Computed values

- reconstruction of clean monoclinic HfO2(001) in which S was then put in place of O at 11.4 per nm², recoil ejection of HfS from the surface, single trajectory, E_recoil = 19.54 eV, HfS with its bridging ligands kicked collectively along the outward normal, 2 Hf–O + 4 Hf–S + 2 S–Hf bonds to the surface, Hf depth 1.36 Å below the top atom, cell area 1.06 nm², 0 K: r2SCAN molecular dynamics potential energy gain after 13.79 fs 1.83 eV, potential energy gain after 25.1 fs 3.46 eV, potential energy gain after 39.41 fs 4.62 eV, potential energy gain after 54.77 fs 6.13 eV, potential energy gain after 70.55 fs 7.45 eV, potential energy gain after 86.11 fs 8.86 eV
- solid Y(bipy)(hfac)3, molecular lattice, sp. gr. P21/c, primitive-cell Z = 8, hypothetical packing borrowed from the Dy congener, ordered version of a disordered structure: r2SCAN-D4//rev-vdW-DF2 (remark: the same calculation in rev-vdW-DF2 missed its lab check on differences between like compounds) magnitude of the static lattice energy (vibrations neglected) 160.7 kJ/mol, Δ_subH at 298 K (approximated by static Δ_subE − 2RT) 155.7 kJ/mol, D4 contribution to ΔE_sub (static) 104.1 kJ/mol
- pristine β-Si3N4(10-10), Cl atom (in AlCl; bonded to Al) of reacted AlCl3 (split into AlCl (on N) and 2 × Cl (on Si)), surface coverage 0.76 nm⁻²: PBEsol ΔSCF on r2SCAN+rVV10 geometries (remark: not checked against measurements; other products may be lower) Cl 2p3/2 core-electron binding energy shift (ΔCEBE) relative to Cl bound to Al in an isolated AlCl3 molecule -1.33 eV
- gaseous Te(NEt2)(OH), name: (diethylamido)(hydroxo)tellurium: ωB97M-V//ωB97X-D3(BJ) Te(5p) character of the hole left by vertical ionisation 90 %, O(2p) character of the hole left by vertical ionisation 5 %, RMS radius of the vertically ionized orbital 1.7 Å
- a-GaZnO (Ga:Zn = 5:1), Ga atom (bonded to 6 O at 1.89 to 2.11 Å), quenched sample no. 5, free of defects: LAK on r2SCAN geometries (remark: such values missed their lab check; a learned potential made the glass) C_Q (e²qQ/h) of ⁷¹Ga 17.8 MHz
- H elimination from adsorbed Si3H8 to adsorbed SiH3SiH2SiH2 on Si-terminated PtSi(011) (lattice axes b < a < c) carrying 15.8 preadsorbed Si/nm², supercell area of 1.58 nm²: harmonic transition-state theory on optB88-vdW//rev-vdW-DF2 (remark: the same calculation in rev-vdW-DF2 missed its lab check on clean surfaces' barriers; the surface itself rearranges; the layer rearranges into a lower form than its reference; an adsorbed state may be short-lived; the search may have missed a lower arrangement of the layer) log10 of the reverse rate constant in s⁻¹ at 300 °C, per site at unit coverages -8.2
- amorphous InGaZnO4, Ga atom (bonded to 4 O; 3.49 Å from the defect) at an O vacancy (charge +2; the missing O was bonded to 1 In, 1 Ga and 2 Zn; nearest metals Zn at 2.2 Å, Zn at 2.4 Å, Ga at 2.5 Å, In at 2.6 Å and Ga at 3.5 Å): HSE06 on r2SCAN geometries (remark: such values missed their lab check; a learned potential made the glass) C_Q (e²qQ/h) of ⁷¹Ga -16.9 MHz
- Hf0.5Zr0.5O2 (orthorhombic, (100) orientation) on SiO2 (amorphous), Si atom (bonded to 3 O at 1.74 to 1.93 Å; 3.2 Å from the defect's centre; 1.1 Å into the amorphous SiO2 from the interface) at an O vacancy with 2 La in place of Hf and Zr beside it (charge -2; 0.8 Å into the orthorhombic Hf0.5Zr0.5O2 from the interface) in a stack: hybrid DFT (HSE06) (remark: one small model of the interface; the alloy is an ordered stand-in) Si IAO charge (ground state) 0.79 e